Crystal & Case & Theory & Remark & log₁₀ of the net reaction rate per surface site (s⁻¹) at 150 °C, side reactions ignored & log₁₀ of the net reaction rate per surface site (s⁻¹) at 250 °C, side reactions ignored & log₁₀ of the net reaction rate per surface site (s⁻¹) at 350 °C, side reactions ignored \\
\hline
amorphous HfO2 with 6.7 OH per nm² & reaction O-[C4H12NSi]* + HfI4 → O-HfI3* + [C4H12NSi]I at a full inhibitor layer of bis(dimethylamino)dimethylsilane (bound by SiMe2(NMe2)2 + H* → SiC4H12N* + C2H7N; 1.7 per nm²), less one molecule per cell,, 1.19 nm² cell, gas at 10 Pa & transition-state theory on r2SCAN+rVV10 & not checked against measurements; one patch of a glass that a learned potential made; with estimated vibrations & -5.1 & -3.7 & -3.4 \\